Simulation summary

| Formula | Case | Functional | Remark | Result |
|---|---|---|---|---|
| the aqueous oxidation of the Si-H bond of SiH(SiH3)2-H (a cluster model of silicon) by HO2⁻ | 3 further explicit waters, etchant at 1 mol/L, multistep oxidation | PBE0-D3(BJ)/SMD//B3LYP-D4 | this method missed its lab check | free energy of activation ΔG_act (25 °C, max. rise from reactants or any prior minimum) 69.2 kJ mol⁻¹; log10 of the Eyring rate constant per bond (s⁻¹) at 25 °C and 1 M etchant 0.7 |
| the reaction Al(C2H5)(Cp)* → Al(Cp)* + C2H5* on Al/Ir-terminated IrAl(110) | - | optB88-vdW//rev-vdW-DF2 | the same calculation in rev-vdW-DF2 missed its lab check; no saddle, as the path falls straight to the products | activation energy along the proposed path, from the adsorbed reactant 1.08 eV |
| wurtzite GaN with Gd on 16.7% of the cation sites | (0001) film at -1% biaxial strain, one quasi-random Ga40Gd8N48 cell, single domain | r2SCAN meta-GGA | not checked against measurements | elastic constant C11 292 GPa; elastic constant C12 138 GPa; elastic constant C13 113 GPa; elastic constant C33 301 GPa; elastic constant C44 71 GPa |
| bare Al(110) following sulfur adsorption, 17.8 × 10¹⁴ cm⁻² S added | reaction S(g) → S(surface), A = 0.90 nm² per surface cell | RPBE//r²SCAN+rVV10 | r2SCAN+rVV10 missed its lab check; a rebuilt layer, which a real surface needn't reach | coverage-averaged reaction energy, 0 → this coverage -4.41 eV |